First-principles data

With DFT (r2SCAN), we obtain for the (130) facet of barium palladium antimonide BaPd5Sb4 (P4/n) (remark: perhaps lowered by a distortion) a surface energy of 0.59 J/m2. In experiments on ZrNiSn (F-43m), the thermal conductivity is 11.4 W/(m K) (half-Heusler, 298 K). With Boltzmann equation in PET-MAD, on a structure that the potential relaxed and DFT didn't, we obtain for half-Heusler ZrNiSn (F-43m) (temperature: 300) a mean lattice thermal conductivity at 300 K by the Boltzmann equation in a learned potential of 14.30 W/(m K), a lattice thermal conductivity in its best direction at 300 K by the Boltzmann equation in a learned potential of 14.30 W/(m K), a lattice thermal conductivity in its worst direction at 300 K by the Boltzmann equation in a learned potential of 14.30 W/(m K), a ratio of the best direction's lattice thermal conductivity to the worst's at 300 K by the Boltzmann equation in a learned potential of 1.00, a mean lattice thermal conductivity with one isotope of each element at 300 K by the Boltzmann equation in a learned potential of 15.23 W/(m K) and a mean width of the phonons, as a share of their frequency, at 300 K by the Boltzmann equation in a learned potential of 0.69 %. Calculations on the lithium yttrium zirconium nitride Li2YZr2N4 (R-3m) with DFT-PBEsol yield a density of 5.59 g/cm³, an energy above competing phases of 5 meV/atom and a states at Fermi level of 0.12 per eV per atom. Calculations on Ge3SiS8 (P1) with optB86b-vdW yield a calculated least direct gap of 1.51 eV. Calculations on PtSb2Te5 (P-3m1) with r2SCAN+rVV10 yield an energy of formation of -0.21 eV/atom. Calculations on Ti2La3Ge4N11 (P4bm) with hybrid DFT (HSE06) yield a calculated band gap of 3.65 eV. Calculations on the thorium vanadium oxide ThV4O12 (Pbcn) with DFT (r2SCAN) yield a net moment of 0.00 μB/atom. With DFT (r2SCAN), we obtain for AlIn3LiGeSb3 (Cm) an energy of formation of -0.26 eV/atom. Calculations on Hf3ON3 (P4/mmm) with DFT (r2SCAN) yield a density of 11.46 g/cm³, a cohesive energy of 7.24 eV/atom and a states at Fermi level of 0.161 per eV per atom. With r2SCAN+U, with independent particles, we obtain for NaFe2PtO4 (P-3m1) a film's extinction coefficient k at 365 nm of 1.33 and a film's refractive index n at 365 nm of 2.40. With r2SCAN+rVV10, we obtain for scheelite-type HfGeO4 (temperature: 300) a lattice thermal conductivity along c at 300 K by the Boltzmann equation in r2SCAN of 10.43 W/(m K). With r2SCAN+U, we obtain for WMoO6 (R3) a bulk modulus of 39 GPa. As measured, MoB2 (hexagonal, P6/mmm) has a density of 8 g/cm³. Calculations on the molybdenum boride MoB2 (R-3m) with vdW-DF3-opt2 yield a density of 6.84 g/cm³, an energy above competing phases of 100 meV/atom and a states at Fermi level of 0.14 per eV per atom. Calculations on TiZrNi2La4O12 (P-1) with r2SCAN+U yield a lowest optical vibration of 82 cm⁻¹. Calculations on GeP (R3m) with HSE06 with spin-orbit coupling where it matters, at 300 K yield a density-of-states mass of the holes in HSE06 of 0.62 mₑ. With hybrid DFT (HSE06), we obtain for GeAsTe (Pnna) a calculated band gap of 1.79 eV. With DFT (r2SCAN), we obtain for the scandium zirconium nitride ScZrN2 (P4/mmm) a density of 5.83 g/cm³, an energy above competing phases of -7 meV/atom, a cohesive energy of 6.93 eV/atom and a states at Fermi level of 0.21 per eV per atom. Calculations on intermetallic Sc7Ni2Ga (P4_2/nmc) (wavelength: 633, thickness: 10) with r2SCAN, from the optical spectrum yield a plasma energy of the free electrons of 0.85 eV. With r2SCAN+U, we obtain for the potassium copper oxide KCuO2 (Immm) a net moment of 0.00 μB/atom. With hybrid DFT (HSE06), we obtain for Ba2HgS3 (Pnma) (temperature: 300) a lattice thermal conductivity in its best direction at 300 K by the Boltzmann equation in HSE06 of 1.43 W/(m K), a mean lattice thermal conductivity with one isotope of each element at 300 K by the Boltzmann equation in HSE06 of 1.03 W/(m K), a share of the heat-carrying phonons' scattering that is by four-phonon collisions at 300 K by the Boltzmann equation in HSE06 of 8.6 %, a free path beyond which half of the heat is carried at 300 K by the Boltzmann equation in HSE06 of 17.9 nm, a lattice thermal conductivity along a at 300 K by the Boltzmann equation in HSE06 of 0.88 W/(m K) and a lattice thermal conductivity along b at 300 K by the Boltzmann equation in HSE06 of 1.43 W/(m K). With DFT (r2SCAN), we obtain for the yttrium zirconium niobium boride YZrNbB6 (R3m) a net moment of 0.00 μB/atom. Calculations on Be2Ge3O8 (Pmn21) with DFT (r2SCAN) yield a shear modulus of 149 GPa and a Young's modulus of 369 GPa. Calculations on the copper cadmium scandium oxide CuCdScO3 (R3m) (temperature: 300) with Boltzmann equation in PET-MAD, on a structure that the potential relaxed and DFT didn't yield a mean lattice thermal conductivity at 300 K by the Boltzmann equation in a learned potential of 3.99 W/(m K), a lattice thermal conductivity in its best direction at 300 K by the Boltzmann equation in a learned potential of 4.42 W/(m K), a lattice thermal conductivity in its worst direction at 300 K by the Boltzmann equation in a learned potential of 3.77 W/(m K), a ratio of the best direction's lattice thermal conductivity to the worst's at 300 K by the Boltzmann equation in a learned potential of 1.17, a mean lattice thermal conductivity with one isotope of each element at 300 K by the Boltzmann equation in a learned potential of 4.01 W/(m K) and a mean width of the phonons, as a share of their frequency, at 300 K by the Boltzmann equation in a learned potential of 2.82 %. Calculations on PbTeO4 (P2_1/c) with DFT (r2SCAN) yield a density of 7.59 g/cm³, an energy above competing phases of 46 meV/atom and a cohesive energy of 3.89 eV/atom.